{"compound": "GB diffusion of S in the Σ5 (310)[001] symmetric tilt GB of fcc Ag", "method": "RPBE", "remark": "the same calculation in r2SCAN missed its lab check", "migration energy of the S–vacancy pair on Ag sites along [001] [eV]": 0.33, "migration energy of the S–vacancy pair on Ag sites along [1-30] [eV]": 0.38, "migration energy of the S interstitial or interstitialcy along [001] [eV]": 0.23}